Simulation summary

| crystal | symmetry | system | theory | remark | result |
|---|---|---|---|---|---|
| alpha-gallium sesquioxide | - | selenium substitutional on oxygen, chemical potentials referenced to the elemental phases | HSE06 | an unsure finite-size correction; not checked against measurements | formation energy in the +6 charge state with the Fermi level at the valence band maximum -4.75 eV |
| a 5-atom Re cluster on Co(0001) | - | unreacted with the surface | RPBE | the same calculation in r2SCAN+rVV10 missed its lab check | heaped or upright minus flat-lying energy difference 0.01 eV |
| iridium (100) substrate carrying an adsorbed layer of atomic nitrogen | - | 1.19 nm² surface supercell | r²SCAN+rVV10//rev-vdW-DF2 | - | adlayer formation energy per adsorbate at 0.8/nm², with gas-phase N₂ as the reference state -0.28 eV; adlayer formation energy per adsorbate at 5.0/nm², with gas-phase N₂ as the reference state -0.31 eV; adlayer formation energy per adsorbate at 6.7/nm², with gas-phase N₂ as the reference state -0.28 eV |
| beryllium telluride | #216 | under uniaxial tension along [100], all other stress components relaxed | r2SCAN | - | ΔV/V_0 at 15% tensile strain 8.6 %; ΔV/V_0 at 17.5% tensile strain 10.4 %; ΔV/V_0 at 20% tensile strain 12.3 %; ΔV/V_0 at 22.5% tensile strain 14.3 %; ΔV/V_0 at 25% tensile strain 16.4 %; ΔV/V_0 at 27.5% tensile strain 18.6 % |
| bare cubic TaN(100), distorted | - | F atom (bonded to Ta of the surface) of reacted CF3 (split into CF2 (on Ta) and F (on Ta)), coverage 0.65 per nm² | RPBE ΔSCF on r²SCAN+rVV10 geometries | not checked against measurements; the thin slab distorts; the surface is metastable, as it has a lower form; the slab is probably too thin, so it may be 0.4 eV off; other products may be lower | ΔBE(F 1s) vs. F bonded to H in HF(g) (adsorbate-free surface work function Φ added) -6.91 eV |
| amorphous In-Ga-Zn oxide (In:Ga:Zn = 2:1:1) | - | O atom (bonded to 2 In and 1 Ga; 3.21 Å from the defect) at interstitial H (charge -1; as H on metal; nearest metals In at 1.8 Å, In at 2.7 Å, Zn at 2.8 Å, Zn at 2.9 Å and Zn at 3.5 Å) | LAK on r²SCAN geometries | such values missed their lab check; a learned potential made the glass; usually not the lowest form at this charge | nuclear quadrupole coupling constant C_Q of ¹⁷O 5.03 MHz |
| amorphous In-Zn-O with In:Zn = 1:3 | - | O atom (bonded to 2 In and 2 Zn; 2.12 Å from the defect) at an O vacancy holding one H (charge -1; as H on metal; the missing O was bonded to 3 In and 1 Zn; nearest metals In at 1.6 Å, In at 2.0 Å, Zn at 2.3 Å, In at 2.7 Å and In at 3.6 Å) | r2SCAN | such values missed their lab check; a learned potential made the glass; it may ionize in a larger cell; metals trap two of the electrons, and in HSE06 such forms are almost never as stable as charge +1; the sign means little, as η is near 1 | nuclear quadrupole coupling constant C_Q of ¹⁷O -2.36 MHz; quadrupolar asymmetry 0.97 |
| α-cristobalite SiO₂(101) with a single-silanol density of 4.9 nm⁻² | - | band of the bend of OH bonded to Si (mixed with the Si-O stretch of OH bonded to Si; motion of the slab's own bonds; the lower in wavenumber of 2 such; one mode per cell) at the reacting site before the step O-SiMe3* + AlMe3 → O-AlMe2* + SiMe4 (earlier: SiMe3(NMe2) binds at O-H and loses NMe2 as HNMe2), 1.6 nm² supercell | r²SCAN+rVV10 | not checked against measurements | IR intensity per cell with the field normal to the surface 0.4 km/mol |
| Ru growth on Ru(101̄5) by thermal ALD with (2,3-dimethyl-1,3-butadiene)Ru(CO)₃, O₃ and H₂ pulsed in that order | - | doses: 10 Pa for 2 s then 100 Pa for 10 s then 100 Pa for 10 s, with 5 s purges, dmbd: 2,3-dimethylbutadiene | a mean-field microkinetic model on r²SCAN+rVV10//rev-vdW-DF2 (worse than guessing on published processes) | this model missed its lab check; every site acts as a step edge in the model; the precursor already loosens a ligand as it lands; the model has no sink for the precursor's carbon, so any that stays limits growth; self-limited growth | net number of Ru atoms deposited per unit area per cycle at 200 °C 9.0 atoms/nm²; net number of Ru atoms deposited per unit area per cycle at 300 °C 3.9 atoms/nm²; net number of Ru atoms deposited per unit area per cycle at 400 °C 3.0 atoms/nm² |
| Ni-Al compound Ni₂Al₃ | #164 | vacancy-mediated migration of gallium, Al-site substitutional–vacancy pair, vacancy also on the Al site | optB86b-vdW on r²SCAN geometries | not checked against measurements | E_b(solute–vacancy), with E_b > 0 for attraction 0.07 eV |
| Ag-Sn compound Ag₃Sn | #59 | D0ₐ-type (b < c < a), shear on the (010) plane in the [001] direction, all other stresses relaxed to zero | r2SCAN | - | interatomic distance of the most elongated Ag-Sn neighbor pair at 0% applied shear strain 2.994 Å; interatomic distance of the most elongated Ag-Sn neighbor pair at 1.4% applied shear strain 3.016 Å; interatomic distance of the most elongated Ag-Sn neighbor pair at 3.5% applied shear strain 3.063 Å; interatomic distance of the most elongated Ag-Sn neighbor pair at 7% applied shear strain 3.144 Å; interatomic distance of the most elongated Ag-Sn neighbor pair at 8.8% applied shear strain 3.187 Å; interatomic distance of the most elongated Ag-Sn neighbor pair at 9.6% applied shear strain 3.214 Å |
| 2H-aluminium nitride | - | germanium substitutional on aluminum paired with an aluminum vacancy defect, charge -1, spin 1/2, about Cs symmetry, nucleus: N with 3 Al at 1.79 to 1.80 Å, 3.4 Å from the atom with the most spin, mean of 2 alike | DD-PBE0 on HSE06 geometries | the sign means little, as η is near 1 | ¹⁴N NQCC -0.49 MHz |
| a shorted capacitor of wurtzite Al0.67Sc0.33N (0001) between Pt(111) electrodes | - | 8 cation planes thick, ordered alloy with zigzag chains of the rarer cation, fcc Pt strained to fit the film, abrupt single-domain model, with Ta in place of the metal of the electrode's first plane at its top interface, polarized away from the top interface | RPBE on r²SCAN+rVV10 geometries | not checked against measurements; an electrode reconstructed | electric field across the film thickness (negative when opposing the polarisation) 7.8 MV/cm |
| Si(111), with one OH on each top Si atom | - | ordered monolayer of the silanetriol C12H28O3Si (O-H* + R-Si(OH)3 → O-Si(OH)2R* + H2O, R = dodecyl), 3.91 molecules per nm², 2 per cell | rev-vdW-DF2 | not checked against measurements; the silanes aren't cross-linked | reaction energy per molecule relative to the uncoated surface and gas-phase molecules (negative = favorable) -1.77 eV; SAM formation energy per area vs the unfunctionalized surface and gas-phase precursor (favorable when negative) -6.9 eV/nm² |
| amorphous In-Zn oxide (In:Zn = 1:5) | - | O atom (neighbours Zn at 1.81 Å (which has 3 O), Zn at 1.91 Å (4 O), Zn at 1.95 Å (4 O); 3.3 Å from the defect) at an O vacancy with one H 2.0 Å away (charge 0; as H on metal; the missing O was bonded to 4 Zn; the metals nearest to the vacant site are Zn at 1.9 Å, Zn at 1.9 Å, Zn at 2.3 Å, Zn at 2.4 Å and Zn at 3.4 Å) | LAK on r²SCAN geometries | a learned potential made the glass; it may ionize in a larger cell; this form is never the stable one in HSE06 | site-projected s spin magnetisation (PAW sphere) 0.002 electrons; p-orbital spin population in the atom's PAW sphere 0.029 electrons |
| •N≡Si2Ga dangling bond with an added H, near the interface of Si₃N₄ on polar-face GaN | - | interface 1 between GaN (Ga face, (0001)) and amorphous Si₃N₄, 1.3 Å into the Si₃N₄ | HISS | one site in one model; a lower structure may be missing; not checked against measurements | passivation energy referenced to molecular H₂ (negative = exothermic, E_F at mid-gap of GaN) -1.75 eV |
| 4H-carborundum | - | titanium substitutional on silicon paired with an oxygen interstitial, 4H polytype, charge -1, spin 1/2, on the quasi-cubic site of Si, about Cs symmetry, nucleus: C with 4 Si at 1.86 to 1.92 Å, 4.7 Å from the atom with the most spin | r²SCAN on HSE06 geometries | this charge is never the stable one; sensitive to the k-mesh; in a test radical the isotropic part was over 25% off the all-electron value | ¹³C Fermi contact term a 25.6 MHz; anisotropic ¹³C HFC A_aniso (A∥ = A_iso + 2A_aniso) 0.98 MHz |
| NbCl₅* on NbSi₂(101̄2) (Si-terminated) with 5.2 I per nm² pre-adsorbed | - | 1.53 nm² surface supercell | rev-vdW-DF2 | this method missed its lab check on clean surfaces | surface binding energy of the adsorbate, E_b (negative if bound) -0.78 eV |
| m-zirconium(IV) oxide | - | germanium substitutional on zirconium paired with an oxygen vacancy defect, charge +1, spin 1/2, on the O site with 3 Zr at a mean 2.09 Å, about C1 symmetry, nucleus: Ge with 4 O at 1.82 to 2.09 Å, part of the defect and with the most spin | DD-PBE0 on HSE06 geometries | this charge is never the stable one; the isotropic part lacks core polarization | a_iso(⁷³Ge) -878 MHz; ⁷³Ge anisotropic hf coupling A_aniso (A∥ = A_iso + 2A_aniso) -13.8 MHz |
| wet-etch step in which liquid water breaks the Si-H bond of the silicon model cluster Si(SiH₃)₃-H | - | no added explicit waters, c(etchant) = 1 mol dm⁻³, adduct-free direct pathway | r²SCAN-D4/SMD//B3LYP-D4 | this method missed its lab check | overall free-energy barrier ΔG‡ (25 °C, largest climb from the reactants or any earlier minimum) 177.0 kJ/mol; common logarithm of the transition-state theory (TST) rate per bond per second in pure water at 25 °C -18.2 |
| the reaction Ru(Me-amd)2(CO)2* → Ru(CH3NC(CH3)NCH2)(Me-amd)(CO)2* + H* on Al-terminated RuAl(100) precovered with 14.9 Al per nm² | - | 1.61 nm² cell, Me-amd: N,N'-dimethylacetamidinate | harmonic transition-state theory on RPBE//rev-vdW-DF2 | the surface itself rearranges; the layer is metastable; may be too fast, as any rise to the separated fragments isn't counted | log₁₀ of the surface reaction probability per collision from the gas phase at 300 °C -23.8 |
| ordered GeSe₀.₂₅S₀.₇₅ | #2 | titanium substitutional on germanium, ordered compound, not a random alloy, Wyckoff site 2i, 3 × S at d_avg = 2.44 Å | r²SCAN+rVV10 with HSE06 band edges | less sure for a partly filled d or f shell; this method missed its lab check | (1+/0) CTL above the VBM 0.67 eV; (1+/0) CTL below the CBM 0.95 eV |
| initially bare bixbyite Y2O3(111), after replacing 4.6 O per nm² by 2 Br each | - | removal of one surface atom as YBr3(g), 1.94 nm² cell | rev-vdW-DF2//r²SCAN+rVV10 | not checked against measurements; a rebuilt layer, which a real surface needn't reach; an upper bound | removal energy of the most easily removed site found, with surface species providing any ligands 2.39 eV |
| HBr adsorbed on fluorinated bixbyite In2O3(111), with 10.1 F per nm² | - | coverage 0.56 per nm², intact | ωB97M-V//r²SCAN+rVV10 | not checked against measurements; one of several forms of this termination; at best metastable, as a reacted form is lower in r2SCAN+rVV10 | adsorption energy, negative when adsorption is favourable -0.57 eV |
| β-phase Si₃N₄(0001) with surface densities of 6.0 nm⁻² for fluorine and 6.0 nm⁻² for NH | - | ligand transfer F* + Hacac → acac* + HF, which hands acac to a top Si atom (originally bonded to 3 N and 1 F), surface unit cell of 1.50 nm² | transition-state theory on r²SCAN+rVV10 | this method missed its lab check on barriers | log10(k/s⁻¹) from the adsorbed state at 150 °C -10.4; log10(k/s⁻¹) from the adsorbed state at 250 °C -6.0; log10(k/s⁻¹) from the adsorbed state at 350 °C -3.0 |
| ZB gallium monoarsenide | - | gallium antisite on the arsenic site paired with a nitrogen substitutional on arsenic, q = -1, S = 1/2, approximately C1 symmetry | DD-PBE0 on HSE06 geometries | - | total net spin on arsenic atoms 0.40 electrons; total net spin on gallium atoms 0.60 electrons; total net spin on nitrogen atoms 0.00 electrons |
| TS of the gas-phase protonolysis MoOCl₃ + (CH₃)₂NNH₂ → MoO(CH₃N(CH₃)NH)Cl₂ + HCl | - | doublet PES | ωB97X-D3(BJ) | - | r_Mo–Cl (breaking bond) 3.24 Å; Mayer bond order of the breaking Mo–Cl bond 0.21; r_H–N (breaking bond) 1.24 Å; Mayer bond order of the breaking H–N bond 0.44; interatomic distance R(Mo-N) of the incipient bond 2.09 Å; BO_Mayer(Mo–N) of the forming bond 1.07 |
| isolated In atom on bare Ge(100) with tilted surface dimers in p(2×2) order | - | - | PBEsol | the same calculation in r2SCAN+rVV10 missed its lab check on barriers; the search for paths was incomplete | E_d (hopping, easiest direction) 0.165 eV; E_d (hopping, second easiest direction) 0.240 eV |
| diffusion of the O self-interstitial along the Σ13 (510)[001] symmetric tilt grain boundary in rock-salt MgO | - | charge 0 | r2SCAN | this method missed its lab check; not relaxed in its magnetic state | point-defect segregation energy from bulk MgO (negative if exothermic) -2.22 eV |
| L10 TiAl(101) / 7.2 Cl atoms per nm² / L10 TiAl(101) junction | - | written bottom/top, close-packed rows ∥, the two leads aligned with each other | r2SCAN | an idealized interface; a lower structure may exist | minimum Cl-Al distance 2.45 Å; minimum Cl-Ti distance 2.39 Å |
| cubic calcium difluoride | - | palladium interstitial | r2SCAN | - | QTAIM charge of the Pd atom with the defect in the +2 charge state 1.20 e; QTAIM charge of the Pd atom with the defect in the +1 charge state 0.69 e; QTAIM charge of the Pd atom with the defect in the 0 charge state 0.10 e; QTAIM charge of the Pd atom with the defect in the -2 charge state -1.12 e |
| O vacancy in the vicinity of the a-InGaZnO₄/a-SiO₂ interface (model no. 2) | - | at a depth of 0.4 Å in amorphous SiO₂ from interface 1 | HSE06 | one site in one model; one charge is only metastable; includes a wider rearrangement of the stack; this method missed its lab check | thermodynamic charge-state transition energy (0/-1) measured from the valence band top of amorphous InGaZnO₄ 4.43 eV; thermodynamic charge-state transition energy (0/-2) measured from the valence band top of amorphous InGaZnO₄ 3.89 eV |